Computed values

At the B3LYP-D4/C-PCM level, the second transition state in the aqueous cleavage of the Zn-O bond of Zn(OH)(H2O)2-OSn(OH)3 (a cluster model of an oxide of In, Ga, Zn or Sn, such as IGZO or ITO) by HCl (3 further explicit waters, etchant at 1 mol/L, its parts already together, a path on which the metal first binds the new group; at this point: Zn-O breaks) shows a r(Zn–O_leaving) of 2.568 Å and a modulus of the imaginary frequency ωi of 76 cm^-1. At the r²SCAN+rVV10 level, one Kr atom in a-GeSe2 (at one cell's bottleneck, centred 2.55 Å from the nearest atom of the undisturbed glass, closest contact Kr to Se 3.06 Å) (remark: not checked against measurements; a learned potential made the glass) shows an energy barrier for permeation from the gas phase to the highest saddle point on the most favourable path through the glass of 0.96 eV, a diffusion activation energy ED (maximum along the most favourable pathway through the glass, measured from the most stable site) of 1.20 eV and a ZPE correction to the permeation barrier of 0.01 eV. At the rev-vdW-DF2 level, the band of the Si-N stretch of NH2 bonded to Si (one mode per cell) at the reacting site before the step N-MoCl4* + NH3 → N-MoCl3(NH2)* + HCl (earlier: MoCl5 binds at N-H and loses Cl as HCl; one surface proton had also moved) on β-Si3N4(0001) surface terminated with 6.0 NH2 and 6.0 NH per nm² (1.5 nm² cell) (remark: such values missed their lab check in r2SCAN+rVV10) shows a harmonic frequency of 872 cm^-1. At the rev-vdW-DF2//r²SCAN+rVV10 level, the reaction H(surface) + HCl(g) → Cl(surface) + H2(g) on diamond(100)-(2×1), with one H on each dimer atom, after replacing 4.0 H per nm² by Cl (1.01 nm² cell) (remark: r2SCAN+rVV10 missed its lab check on metals) shows an average ΔE of reaction over the coverage range from zero to the present coverage of 0.55 eV and an average reaction energy from 1.0 per nm² to this coverage of 0.56 eV.